First-principles data

| compound | case | theory | remark | molecular ΔE_ads (negative for binding) [eV] |
|---|---|---|---|---|
| amorphous SiO₂ film surface with an areal OH density of 4.1/nm² | HfCl4 adsorbed, A = 1.45 nm² per cell | optB88-vdW//r2SCAN+rVV10 | not checked against measurements; one patch of a glass that a learned potential made; the slab has a lower form | -1.28 |